Calculated properties

Task: estimate the r²SCAN result for ZnBeSe2 (space group #8) (at 300 K).
Answer: ω at 50% κ_ph accumulation (100 nm grains) 71 cm⁻¹ and ω at 90% κ_ph accumulation (100 nm grains) 161 cm⁻¹

Task: estimate the r²SCAN result for ordered Hf0.5Zr0.5O2 (space group #109) (at 300 K).
Answer: ω at 50% κ_ph accumulation (100 nm grains) 161 cm⁻¹ and ω at 90% κ_ph accumulation (100 nm grains) 502 cm⁻¹

Q: What does r²SCAN give for ScRhF6 (space group R-3) (at 600 K)?
A: The ω at 50% κ_ph accumulation (100 nm grains) is 77 cm⁻¹ and the ω at 90% κ_ph accumulation (100 nm grains) is 299 cm⁻¹.

Q: What does r²SCAN give for NaZnHP2O7 (space group #2) (at 300 K)?
A: The ω at 50% κ_ph accumulation (100 nm grains) is 61 cm⁻¹ and the ω at 90% κ_ph accumulation (100 nm grains) is 289 cm⁻¹.